formula; space group; case; functional; quadrupole coupling eQVzz/h of ²⁷Al [MHz]; field-gradient asymmetry η; net spin on the atom (in its Voronoi cell) [electrons]; net s spin on the atom (in its PAW sphere) [electrons]; net p spin on the atom (in its PAW sphere) [electrons]; net d spin on the atom (in its PAW sphere) [electrons]
α-Al2O3; R-3c; N on O's site next to N on O's site, charge -1, spin 1/2, about C1 symmetry, nucleus: Al with 5 O at 1.86 to 2.01 Å and 1 N at 1.87 Å, 1.87 Å from the atom with the most spin; HSE06; -7.65; 0.46; 0.001; -0.002; -0.002; 0.002